Computed values

Ba2HfZrO6 (space group P4/mmm, No. 123), Li_i⁰, 30-atom cell, from the pure elements / SevenNet-l3i5 (machine-learned potential) / formation energy 1.14 eV
BiSbSeTe2, V_Sb⁰ in a sheet, 35-atom cell, from the pure elements / PET-OMat-S (machine-learned potential) / formation energy 1.75 eV
GeSi2N4 (space group Cc, No. 9), N_Ge⁰, 28-atom cell, from the pure elements / DFT (PBEsol) (remark: doubtful: it includes the strain energy of another functional's geometry) / formation energy 6.22 eV
HfTi4N5 (space group R-3m, No. 166), Ti_Hf⁰, 40-atom cell, from the pure elements / MACE-MPA-0 (machine-learned potential) / formation energy 0.06 eV
HfSi7C8 (space group Pm, No. 6), V_C⁰ (site 7 of 8), 32-atom cell, from the pure elements / r2SCAN+rVV10 (remark: doubtful: it includes the strain energy of another functional's geometry) / formation energy 2.21 eV
α-TeO2 (space group P41212, No. 92), F_i⁰, 24-atom cell, Te-rich / DFT (PBE) (remark: doubtful: it includes the strain energy of another functional's geometry) / formation energy 0.02 eV
HfNb3C4 (space group R-3m, No. 166), V_Nb⁰ (site 1 of 2), 32-atom cell, from the pure elements / DFT (PBEsol) / formation energy 6.22 eV
Ta4N4SeS3 (space group I4mm, No. 107), V_N⁰, 24-atom cell, from the pure elements / PET-MAD-S 1.6 (machine-learned potential) / formation energy 2.19 eV
SnSi2Ge3 (space group P3m1, No. 156), V_Sn⁰, 24-atom cell, from the pure elements / DFT (PBEsol) (remark: doubtful: it includes the strain energy of another functional's geometry) / formation energy 2.20 eV
TaTiC2 (space group P4/mmm), neutral Ta-on-Ti antisite, 32-atom cell, from the pure elements / DFT (PBE) / formation energy 0.57 eV
TaW3S4Se4 (space group P3m1, No. 156), S_W⁰ (site 3 of 3), 36-atom cell, from the pure elements / PET-OMat-S (machine-learned potential) (remark: doubtful: it includes the strain energy of another functional's geometry) / formation energy 4.93 eV
RbYS2 (space group R-3m, No. 166), V_S⁰, 28-atom cell, from the pure elements / DFT (PBE) (remark: doubtful) / formation energy 4.72 eV